First-principles data

With PET-OMat-S (machine-learned potential), we obtain for MnPt2Sn4 (R-3m) a C44 of 36.84 GPa, a ν$_{VRH}$ of 0.339, a longitudinal wave velocity of the polycrystalline aggregate of 3.423 km/s, a S-wave velocity of the polycrystalline material of 1.688 km/s and a θ$_D$^el of 201.5 K. With TM, we obtain for the (010) surface of LaPtAuAl5 (Imm2) (10.9 Å film) (remark: doubtful) an electronic density of states near the Fermi level (within about 0.2 eV) of 0.435 states/eV per atom. With PBEsol, we obtain for Mo substituting for Pd (MoPd) (site 1 of 2) in Pd$_4$PtSe$_8$ (No. 166) (6.25% Mo-doped) an electronic density of states near the Fermi level (within about 0.4 eV) of 0.462 states/eV per atom. Calculations on Se substituting for S (SeS) (next to 4 Mg) in ZnHgMg$_2$S$_4$ (No. 160) (6.25% Se-doped) with HSE06 yield an a of 4.016 Å, a cell length c of 39.52 Å, a ⟨d$_{NN}$⟩ (dopant site, 4-fold coordination) of 2.539 Å and a ΔV/V (per-atom volumes) of 0.949 %. With HSE06, we obtain for a Sn$_2$AuLi$_2$(001) slab (No. 141) (film thickness 14.7 Å) (remark: doubtful: it includes the strain energy of another functional's geometry) a γ$_{surf}$ of 1.03 J m-2. With r²SCAN, we obtain for Y substituting for Sc (YSc) in AlZnSc$_2$ (No. 123) (25% Y-doped) an electronic density of states near the Fermi level (within about 0.4 eV) of 0.557 states/eV per atom. Calculations on Ga$_5$InAs$_4$Sb$_2$ (No. 156) with r2SCAN0 yield a computed widest gap in the density of states around E$_F$ of 1.043 eV and a computed highest occupied to lowest unoccupied eigenvalue gap of 1.043 eV. With r2SCAN+SOC, we obtain for ZnMg$_4$Sr$_5$ (No. 123) an electronic density of states near the Fermi level (within about 0.4 eV) of 0.817 states/eV per atom.